Computed values

Within PET-OMAD-S (machine-learned potential), Al2In2NPAs2 (Aem2) is found to have an energy relative to the Pmm2 order of -30.86 meV/atom. Within DFT-PBEsol, BeZnSeTe (Ima2) is found to have an energy relative to the Pmm2 order of 2.554 meV/atom.